HfSiO4 [I41/amd], vacancy of O, charge -1, spin 1/2, about Cs symmetry, nucleus: Hf with 7 O at 2.11 to 2.26 Å, 3.36 Å from the atom with the most spin
functional: r2SCAN on HSE06 geometries
remark: hardly checked against measurements for such a metal; this charge is never the stable one; the orbital term is left out, and may be large; the isotropic part lacks core polarization
isotropic ¹⁷⁷Hf hyperfine coupling a: 72.4 MHz
axial ¹⁷⁷Hf hyperfine coupling b (A∥ = a + 2b): 8.02 MHz